With r2SCAN meta-GGA, we obtain for a hole trapped by its own lattice distortion in orthorhombic Ca2VO4Cl (Pbcm, #57) an EST of 0.81 eV, a trap level above the valence band edge of 2.28 eV, a lattice distortion energy of 1.47 eV and a hopping barrier of 0.12 eV. With r2SCAN meta-GGA, we obtain for a self-localized electron in trigonal CsK2Ho(PO4)2 (P-3m1, #164) an EST of 0.16 eV, a depth of the level below the bottom of the conduction band of 1.49 eV and a lattice distortion energy of 1.33 eV. With r2SCAN meta-GGA, we obtain for a hole trapped by its own lattice distortion in tetragonal Cu2S (remark: no self-trapped carrier was found) an EST of 0.00 eV. Calculations on a self-trapped electron in PbB4O7 (Pmn21) with r2SCAN meta-GGA (remark: no self-trapped carrier was found) yield an EST of 0.00 eV. With r2SCAN meta-GGA, we obtain for a self-localized electron in orthorhombic HgBeSe2 (Pna21, #33) (remark: no self-trapped carrier was found) an EST of 0.00 eV. With r2SCAN meta-GGA, we obtain for a self-trapped hole in Ruddlesden-Popper Sr2HfO4 (I4/mmm) (remark: The perfect crystal gains by a distortion that a defect or a carrier set off in another calculation, so it is probably unstable at 0 K, and these numbers are for the undistorted form) an EST of 0.80 eV, a trap level above the valence band edge of 2.26 eV, a lattice distortion energy of 1.40 eV and a hopping barrier of 0.08 eV. Calculations on a self-localized electron in triclinic C8H14ClGaN6S2 (P-1, #2) with r2SCAN+rVV10 (remark: the carrier may be free) yield an EST of 0.16 eV, a depth of the level below the bottom of the conduction band of 0.47 eV and a lattice distortion energy of 0.31 eV. With r2SCAN meta-GGA, we obtain for a self-trapped hole in SrBe3O4 (P-62c) an EST of 0.70 eV, a trap level above the valence band edge of 1.87 eV, a lattice distortion energy of 1.17 eV and a hopping barrier of 0.17 eV.